Simulation summary

According to a thermal average over PBEsol's bands (fitted to HSE06's, with spin-orbit coupling), Sr2SiSe2S2 (Ama2, orthorhombic) has an electrons' conductivity mass on HSE06's bands of 0.717 mₑ and a holes' conductivity mass on HSE06's bands of 1.303 mₑ. According to a thermal average over PBEsol's bands (fitted to HSE06's), TlErS2 (R-3m) has an electrons' conductivity mass on HSE06's bands of 0.837 mₑ. According to a thermal average over PBEsol's bands (fitted to HSE06's), Mg2GaSbN4 (Pc, monoclinic) (carriers: electrons) has an electrons' conductivity mass on HSE06's bands of 0.241 mₑ. At the a thermal average over PBEsol's bands (fitted to HSE06's) level, CuZn2AlTe4 (I-42m) shows an electrons' conductivity mass on HSE06's bands of 0.143 mₑ. At the a thermal average over PBEsol's bands (fitted to HSE06's) level, ZnBeO2 (I-42d, tetragonal) shows an electrons' conductivity mass on HSE06's bands of 0.398 mₑ. At the a thermal average over PBEsol's bands (fitted to HSE06's) level, ordered Sr0.2Ca0.8O (C2/m, monoclinic) shows an electrons' conductivity mass on HSE06's bands of 0.556 mₑ. At the a thermal average over PBEsol's bands (fitted to HSE06's, with spin-orbit coupling) level, ordered Mg0.5Cd0.5Te (P-4m2, tetragonal) shows an electrons' conductivity mass on HSE06's bands of 0.161 mₑ. At the a thermal average over PBEsol's bands (fitted to HSE06's) level, wurtzite GaN (carriers: electrons) shows an electrons' conductivity mass on HSE06's bands of 0.211 mₑ. According to a thermal average over PBEsol's bands (fitted to HSE06's), CuCdAlS3 (C2221, orthorhombic) (carriers: electrons) has an electrons' conductivity mass on HSE06's bands of 0.234 mₑ. At the a thermal average over PBEsol's bands (fitted to HSE06's) level, YGaN2 (Pmc21, orthorhombic) shows an electrons' conductivity mass on HSE06's bands of 0.262 mₑ. According to a thermal average over PBEsol's bands (fitted to HSE06's), Al4C2SeS (I-4) has an electrons' conductivity mass on HSE06's bands of 0.319 mₑ. At the a thermal average over PBEsol's bands (fitted to HSE06's) level, spinel CdSc2S4 shows an electrons' conductivity mass on HSE06's bands of 0.326 mₑ.